Q: What does r²SCAN+rVV10 give for adsorbed methanol (MeOH) on the bare (100) facet of ZrN (coverage 0.73 × 10¹⁴ cm⁻², molecular state) (remark: the program warned about an electronic state)?
A: The total Bader charge summed over the adsorbate atoms, net of nuclear charge is -0.05 e and the work function change upon adsorption is -0.20 eV.

Q: What does rev-vdW-DF2 give for Co(Me-amd)2 adsorbed on Co/Si-terminated CoSi(100) precovered with 2.6 N(CH3)2 per nm² (1.56 nm² cell, Me-amd: N,N'-dimethylacetamidinate)?
A: The q_Bader(ads) is -1.00 e, the adsorption-induced work function change is -0.58 eV and the harmonic ν_max of the adsorbate is 3089 cm⁻¹.

Task: estimate the r²SCAN+rVV10 result for O3 on an initially clean TiO2(001) surface, anatase polymorph (coverage 0.78 × 10¹⁴ cm⁻², molecular state) (remark: the real surface's reconstruction is left out; the surface is metastable, as it has a lower form; at best metastable, as a reacted form is lower in r2SCAN+rVV10; a bond of the surface opens).
Answer: total Bader charge summed over the adsorbate atoms, net of nuclear charge -0.59 e and adsorption-induced vacuum level shift 0.55 eV

Q: What does rev-vdW-DF2 give for Si2Cl6 on PF3-precovered (3.2 nm⁻²) Si-terminated tetragonal MoSi2(112) (supercell area of 1.24 nm²) (remark: an adsorbed state may be short-lived)?
A: The q_Bader(ads) is 0.00 e, the adsorption-induced work function change is -0.12 eV and the harmonic ν_max of the adsorbate is 589 cm⁻¹.

Task: estimate the r²SCAN+rVV10 result for the CF2 adsorption complex on clean Ag(111) (coverage 0.87 × 10¹⁴ cm⁻², molecular state).
Answer: total Bader charge summed over the adsorbate atoms, net of nuclear charge -0.30 e and work function change upon adsorption 0.11 eV

Q: What does rev-vdW-DF2 give for CH3 adsorbed on Si-terminated C54-TiSi2(111) precovered with 15.4 F per nm² (1.36 nm² cell) (remark: the surface itself rearranges; the layer rearranges into a higher form than its reference, and a lower one may exist; the layer has a lower arrangement that the search missed; may include a further rebuilding of the surface)?
A: The q_Bader(ads) is -0.57 e, the adsorption-induced work function change is -0.63 eV and the harmonic ν_max of the adsorbate is 3067 cm⁻¹.

Task: estimate the r²SCAN+rVV10 result for SiMe3(NMe2) adsorbed on GaN(10-10), with one F on each top Ga and one H on each top N (coverage 1.01 × 10¹⁴ cm⁻², molecular state).
Answer: total Bader charge summed over the adsorbate atoms, net of nuclear charge 0.05 e and adsorption-induced vacuum level shift -0.35 eV

Q: What does rev-vdW-DF2 give for MoF5 adsorbed on Si-terminated Mo3Si(110) precovered with 8.9 Si per nm² (1.35 nm² cell)?
A: The q_Bader(ads) is -1.91 e, the adsorption-induced work function change is 0.57 eV and the harmonic ν_max of the adsorbate is 631 cm⁻¹.

Q: What does rev-vdW-DF2 give for CH3CHI adsorbed on Ru(0001) precovered with 0.6 cymene per nm² (1.59 nm² cell, cymene: p-cymene)?
A: The q_Bader(ads) is -0.07 e, the adsorption-induced work function change is -0.11 eV and the harmonic ν_max of the adsorbate is 3027 cm⁻¹.

Task: estimate the r²SCAN+rVV10 result for a chlorotrimethylsilane molecule adsorbed on the clean (110) face of IrO2 (coverage 0.83 × 10¹⁴ cm⁻², molecular state) (remark: the thin slab distorts; at best metastable, as a reacted form is lower in r2SCAN+rVV10).
Answer: total Bader charge summed over the adsorbate atoms, net of nuclear charge 0.32 e and work function change upon adsorption -1.44 eV

Q: What does rev-vdW-DF2 give for AlI3 adsorbed on Al-terminated γ-TiAl(110) precovered with 3.7 CH3CH(CH3)O per nm² (supercell area of 1.37 nm²) (remark: the surface itself rearranges; the layer rearranges into a higher form than its reference, and a lower one may exist; it may split as it lands; the search may have missed a lower arrangement of the layer)?
A: The q_Bader(ads) is -1.20 e, the adsorption-induced work function change is 0.93 eV and the harmonic ν_max of the adsorbate is 294 cm⁻¹.

Task: estimate the rev-vdW-DF2 result for SiH2I on Si-terminated MnP-type RhSi(011) (cell axes b < a < c) pre-covered with 10.1 F/nm² (supercell area of 1.58 nm²) (remark: the surface itself rearranges; the layer rearranges into a lower form than its reference; the layer has a lower arrangement that the search missed; may include a further rebuilding of the surface).
Answer: q_Bader(ads) 0.47 e, adsorption-induced work function change -0.33 eV and harmonic ν_max of the adsorbate 1980 cm⁻¹